We ran PET-OMat-S (machine-learned potential) on TiTaCo2Al4 in P4mm and found that its mean atomic volume is 14.6 Å³/atom.
We ran PET-MAD-S 1.6 (machine-learned potential) on the Ba-Ir-Sn compound BaIr2Sn2 in P4/nmm and found that its mean atomic volume is 23.4 Å³/atom.
When HfTaNbTe6 (hafnium tantalum niobium telluride) in Cm is calculated with r2SCAN+D3(BJ), the mean atomic volume is 27.9 Å³/atom.
We ran MS2 on Hf2ZrPt3Al3 in Amm2 and found that its mean atomic volume is 17.2 Å³/atom.
We ran PET-MAD-S 1.6+D3(BJ) (machine-learned potential) on Sr2NaO6At in Fm-3m and found that its mean atomic volume is 14.1 Å³/atom.
We ran optPBE-vdW on the Nb-Ni-Pt compound Nb4NiPt in P2/m and found that its mean atomic volume is 16.5 Å³/atom.
We ran MACE-MPA-0 (machine-learned potential) on GdSn2 in Cmcm and found that its mean atomic volume is 27.1 Å³/atom.
When Mg2ScPd2 in P-3m1 is calculated with PET-OMAD-S (machine-learned potential), the mean atomic volume is 19.1 Å³/atom.
We ran HSE on SnPbSSe in R3m and found that its mean atomic volume is 27.1 Å³/atom.
When BaCa2P2 (barium calcium phosphide) in P-3m1 is calculated with r²SCAN, the mean atomic volume is 30.9 Å³/atom.
We ran r²SCAN on YLuAu6 in Pmm2 and found that its mean atomic volume is 19.4 Å³/atom.
We ran BLYP on TiCu2F8 (titanium copper fluoride) in P-3m1 (remark: doubtful) and found that its mean atomic volume is 12.8 Å³/atom.
When Nb2RhAl3 in P63/mmc is calculated with PET-OMat-S (machine-learned potential), the mean atomic volume is 15.7 Å³/atom.
We ran r²SCAN on Mn2VS4 in C2/m (remark: doubtful) and found that its mean atomic volume is 17.7 Å³/atom.
We ran r2SCAN+D3(BJ) on PdSe6I2 in P-1 and found that its mean atomic volume is 28.8 Å³/atom.
When the Sr-Pd-In compound SrPd2In in R-3m is calculated with GGA-PBEsol, the mean atomic volume is 23.2 Å³/atom.
We ran r²SCAN on Nb3GaC in Cmcm and found that its mean atomic volume is 14.9 Å³/atom.
When CsKTe3 (cesium potassium telluride) in Cmc21 is calculated with HSE, the mean atomic volume is 43.2 Å³/atom.
We ran r²SCAN on Hf2Ni4ZnGa in P-3m1 and found that its mean atomic volume is 14.1 Å³/atom.
When the K-Zn-Bi compound KZn4Bi3 in R-3m is calculated with r²SCAN, the mean atomic volume is 28.5 Å³/atom.
We ran r²SCAN on Fe4As4Sb3P in Cm and found that its mean atomic volume is 16.5 Å³/atom.
We ran GGA-PBEsol on IrNi3B2 in C2/m and found that its mean atomic volume is 10.1 Å³/atom.
We ran r²SCAN on Mg4ZnS4Te in Cm and found that its mean atomic volume is 23.8 Å³/atom.
We ran GGA-PBEsol on La2RuRhGe4 (lanthanum ruthenium rhodium germanide) in Pm and found that its mean atomic volume is 19.9 Å³/atom.